DFT (r2SCAN) run on O-vacancy defect in amorphous In2O3, Fermi level at the conduction band edge, relative to ½O2 (remark: a learned potential made the glass; not checked against measurements) finished: standard deviation over samples of the lowest formation energy plus long-range migration barrier (charge +2) = 0.24 eV
DD-PBE0 run on O-vacancy defect in amorphous InGaZnO4, Fermi level at the conduction band edge, relative to ½O2 (remark: a learned potential made the glass; not checked against measurements) finished: standard deviation over samples of the lowest formation energy plus long-range migration barrier (charge +2) = 0.17 eV